Within r2SCAN+rVV10, BiSn4Te7 (P-3m1) is found to have a states at the Fermi level of 0.37 per eV per atom. RuSc2Ge2 (C2/m, no. 12) was studied in r2SCAN, where its states at the Fermi level equals 0.56 per eV per atom. Within r2SCAN+U, RuCuSrO5 (C2/c, no. 15) is found to have a states at the Fermi level of 0.42 per eV per atom. Within r2SCAN, ZrSc2Ba3O9 (P-3m1, no. 164) is found to have a states at the Fermi level of 0.48 per eV per atom.